First-principles data

| Formula | Symmetry | Method | Remark | Mixing energy relative to CdBiO₂Br and CdYO₂Br in the P21/m structure [meV/atom] |
|---|---|---|---|---|
| Cd₂YBiO₄Br₂ | Pm, monoclinic | BLYP | doubtful: it includes the strain energy of another functional's geometry | -6.222 |